{"compound": "SiH3I adsorbate on the Si/Ti-terminated Ti5Si3(0001) facet", "method": "RPBE//rev-vdW-DF2", "remark": "the same calculation in rev-vdW-DF2 missed its lab check; its magnetic state may differ from rev-vdW-DF2's; the program warned about an electronic state; an adsorbate has partly split", "adsorption energy (negative if bound) [eV]": -1.87, "formation energy (against SiH4(g), HI(g) and H2(g)) [eV]": -2.48}
{"compound": "WCl6 adsorbate on the silicon-terminated (112) face of tetragonal-phase WSi2", "method": "RPBE//rev-vdW-DF2", "remark": "the same calculation in rev-vdW-DF2 missed its lab check; some starts fell apart, so it may be short-lived", "adsorption energy (negative if bound) [eV]": -1.30, "formation energy (against W(s), HCl(g) and H2(g)) [eV]": -2.05}
{"compound": "DMAC (AlMe2Cl) on bare GaN(10-10)", "system": "coverage 1.01 × 10¹⁴ cm⁻², molecular state", "method": "RPBE-D3//r²SCAN+rVV10", "remark": "not checked against measurements; counts from the monomer, though the vapour can be largely dimers; at best metastable, as a reacted form is lower in r2SCAN+rVV10", "adsorption energy (negative if bound) [eV]": -2.57}
{"compound": "NH3 adsorption on Si-terminated MnP-type RhSi(011), axes ordered b < a < c", "method": "optB88-vdW//rev-vdW-DF2", "remark": "the same calculation in rev-vdW-DF2 missed its lab check", "adsorption energy (negative if bound) [eV]": -1.14}